First-principles data

compound  symmetry  case  theory  remark  result
β-Si3N4(0001) with surface densities of 6.0 nm⁻² for NH2 and 6.0 nm⁻² for NH  -  band of the Si-N stretch of NH2 bonded to Si (mixed with the motion of the slab's own bonds; 5 modes per cell) at the reacting site before the step Mo(CO)6 → Mo(CO)5* + CO, 1.5 nm² cell  r2SCAN+rVV10  such values missed their lab check in r2SCAN+rVV10  harmonic freq. (intensity-weighted avg.) 835 1/cm; harmonic freq. (deuterated, H → D) 793 1/cm
SiI2 surface species on tetragonal MoSi2(110) with Mo and Si in the outermost layer  -  -  rev-vdW-DF2  this method missed its lab check on binding energies; some starts fell apart, so it may be short-lived  ΔG of adsorption at 200 °C and a pressure of 10 Pa, harmonic adsorbate model -2.04 eV; ΔG of adsorption at 300 °C and a pressure of 10 Pa, harmonic adsorbate model -1.77 eV; ΔG of adsorption at 400 °C and a pressure of 10 Pa, harmonic adsorbate model -1.51 eV
amorphous In-Ga oxide (In:Ga = 1:5)  -  Ga atom (neighbours O at 1.91, 1.96, 1.98 and 2.05 Å; H at 1.58 Å; nearest metal Ga at 2.91 Å; 1.58 Å from the defect) at an O vacancy with one H 2.2 Å away (charge -1; as H on metal; the missing O was bonded to 3 Ga; the metals nearest to the vacant site are Ga at 1.5 Å, Ga at 1.6 Å, Ga at 2.2 Å, In at 3.2 Å and Ga at 3.4 Å)  LAK on r2SCAN geometries  such values missed their lab check; a learned potential made the glass; metals trap two of the electrons, and in HSE06 such forms are almost never as stable as charge +1  ⁷¹Ga quadrupole coupling constant (C_Q) -26.3 MHz; quadrupole asymmetry parameter η 0.54
non-crystalline In–Ga–Zn oxide with [In]:[Ga]:[Zn] = 1:1:2  -  O atom (bonded to 1 Ga and 2 Zn; 2.93 Å from the defect) at an O vacancy with one H 3.1 Å away (charge -1; as H on metal; the missing O was bonded to 2 Ga and 1 Zn; the metals nearest to the vacant site are In at 1.8 Å, Zn at 2.1 Å, Ga at 2.7 Å, In at 3.0 Å and Ga at 3.1 Å)  LAK on r2SCAN geometries  such values missed their lab check; a learned potential made the glass; it may ionize in a larger cell; metals trap two of the electrons, and in HSE06 such forms are almost never as stable as charge +1; the sign means little, as η is near 1  ¹⁷O QCC (C_Q) -3.98 MHz
triclinic Ge4SeS3  P-1, triclinic  Na substitutional on Ge (Na_Ge), an ordered alloy, on the 2i site with 3 S neighbours at a mean 2.44 Å  HSE06  -  nearest-neighbour Na–S distance, charge state -1 2.75 Å; Na displacement from the ideal lattice site, charge state -1 0.26 Å
Sn–O bond cleavage in Sn(OH)3-OSn(OH)3 (SnO2 cluster model) by HF2⁻ and NH4⁺ in aqueous solution  -  3 further explicit waters, etchant at 1 mol/L, its parts already together, a path on which the metal first binds the new group  LC-ωPBE-D3(BJ)/SMD//B3LYP-D4  this method missed its lab check; the change with temperature is unreliable; the metal has fewer neighbors than in many solids, so may react far more easily than its film; the metal may hold too few waters; ωB97M-V's barriers on metals are below measured ones; forms with a further bridge, which can be much lower, were left out  log10 of the reaction rate per bond in 1/s from the Eyring equation at 80 °C with the preassociated etchant complex at 1 M 5.1
B-O cleavage by aqueous HF2⁻ etchant in a B(OH)2-OSi(OH)3 cluster model of BSG (borosilicate glass)  -  2 further explicit waters, etchant at 1 mol/L, associative path  LC-ωPBE-D3(BJ)/SMD//B3LYP-D4  this method missed its lab check  complexation free energy at 25 °C (reactant complex minus separated reactants) 6.5 kJ/mol; relative Gibbs energy of TS1 (B-F formation, 25 °C, separated reactants taken as zero) 49.8 kJ/mol; Gibbs energy of the addition intermediate at 25 °C measured from the isolated reactants 5.6 kJ/mol; ΔG‡ of the second TS (B–O scission with H transfer, 25 °C) measured from the separated reactants 43.8 kJ/mol; G(product complex) − G(separated reactants) at 25 °C -10.1 kJ/mol
clean aluminum (111) surface  -  ordered monolayer of the sulfonic acid C10H5F17O3S (R-SO3H → RSO3* + ½ H2, R = 1H,1H,2H,2H-perfluorodecyl), 2.42 molecules per nm², 1 per cell  BEEF-vdW on rev-vdW-DF2 geometries  not checked against measurements  bare-surface work function Φ0 4.29 eV
RuCl4* → RuCl3* + Cl* on Ru(0001) precovered with 4.9 C2H5/nm²  -  1.02 nm² cell  harmonic transition-state theory on optB88-vdW//rev-vdW-DF2  the same calculation in rev-vdW-DF2 missed its lab check on clean surfaces' barriers; the layer rearranges into a higher form than its reference, and a lower one may exist; the layer has a lower arrangement that the search missed; the barrier may be too high, as the path starts above the reactants' lowest state; the search may have missed a lower arrangement of the layer; may be too fast, as any rise to the separated fragments isn't counted  log10 k_fwd (s⁻¹) at 200 °C 2.8; log10 k_fwd (s⁻¹) at 300 °C 4.5; log10 k_fwd (s⁻¹) at 400 °C 5.7
hydroxylated m-HfO2(-111) surface with 2.3 nm⁻² terminal and 2.3 nm⁻² bridging OH  -  reaction O-H* + SiH2Me2 → O-SiHMe2* + H2 (first ligand exchange), 1.31 nm² cell  HSE06-D3(BJ)//r2SCAN+rVV10  not checked against measurements  adsorption energy E_ads of the reactant (negative = exothermic) -0.85 eV; E_rxn at the preferred site among those considered (non-interacting reactants to non-interacting products) -1.48 eV
bare tetragonal W2N(001), of the β-Mo2N type  -  etch step *NH + HF(g) → F (on 1 W) + *NH-H (HF splitting its H-F bond; once the site has reacted with 1 HF), 1.46 nm² cell  r2SCAN+rVV10  the saddle covers only a later part of the step; the surface is metastable, as it has a lower form  Bader charge on the reacting W atom in the transition state 0.77 e; Bader charge on the reacting N atom in the transition state -1.36 e; Bader charge on the reacting F atom in the transition state -0.78 e; Bader charge on the reacting H atom in the transition state 0.76 e
rutile (TiO2)  -  Hg substitutional on Ti (Hg_Ti), net spin 0 μB at charge +2 and 1 μB at charge +1  r2SCAN + one-dimensional multiphonon theory with HSE06 coupling  one charge is never the lowest (negative U); depends on the cell's size; the host also self-traps holes; other routes probably dominate; such values missed their lab check badly, and real capture can be far faster  hole trapping cross-section at room temperature, direct multiphonon mechanism, trap charge +1 before capture 1.7e-17 cm²